Computed values

Task: estimate the PET-OMat-S (machine-learned potential) result for chalcopyrite zinc tin diphosphide (+1.6% uniaxial deformation along [001]).
Answer: energy relative to the unstrained cell 1.364 meV/atom and uniaxial stress, positive in tension 1.165 GPa

Task: estimate the r²SCAN+rVV10 result for spinel cadmium indium oxide ((111) plane strained biaxially by -1.2%).
Answer: energy relative to the unstrained cell 3.071 meV/atom and mean in-plane stress, positive in tension -3.002 GPa

Q: What does r²SCAN+D3(BJ) give for Y5InN6 [P2/m] (+2.4% biaxial strain in the (010) plane, other dimensions held)?
A: The energy relative to the unstrained cell is 20.31 meV/atom and the mean in-plane stress, positive in tension is 9.061 GPa.

Task: estimate the r²SCAN+SOC result for Bi$_2$In$_2$S$_5$O [P1] ((010) plane strained biaxially by -1.5%).
Answer: energy relative to the unstrained cell 3.057 meV/atom and mean in-plane stress, positive in tension -1.399 GPa

Q: What does Stillinger-Weber (force field) give for Zn₆SeSTe₄ [I222, #23] (-2.4% biaxial strain in the (010) plane) (remark: doubtful: it relaxed to a cell whose proportions differ from the given one's by over 8%)?
A: The energy relative to the unstrained cell is 9.074 meV/atom and the mean in-plane stress, positive in tension is -2.618 GPa.

Task: estimate the EAM (force field) result for Zr$_2$Fe$_2$Al [Immm] (under uniaxial strain of +3% in the [100] direction, other dimensions fixed).
Answer: energy relative to the unstrained cell 7.324 meV/atom and uniaxial stress, positive in tension 4.657 GPa

Task: estimate the MS2 result for MgCdO2 [R-3m] (+2% biaxial strain in the (0001) plane, other dimensions held).
Answer: energy relative to the unstrained cell 8.816 meV/atom and mean in-plane stress, positive in tension 6.320 GPa

Q: What does r²SCAN+rVV10 give for corundum-type diindium trisulfide (under +3% shear between [0001] and [1$\bar{1}$00])?
A: The energy relative to the unstrained cell is 1.428 meV/atom and the shear stress is 0.688 GPa.